Q: What does HSE06 give for Sr₂Mn₄Si₃Ge (Amm2, #38) (at a pressure of 6 GPa)?
A: The computed energy band gap is 0.00 eV.

Task: estimate the mBJ result for C₂F₆Hg₂O₆S₂ (P1̄, #2).
Answer: computed energy band gap 4.69 eV

Q: What does MS-B86bl give for cobalt aluminum silicide (Co₄Al₃Si) (P4/mmm, #123) (at a pressure of 10 GPa)?
A: The computed energy band gap is 0.00 eV.

Task: estimate the HSE06 result for LiBaSrO₆At (F4̄3m, #216).
Answer: computed energy band gap 2.72 eV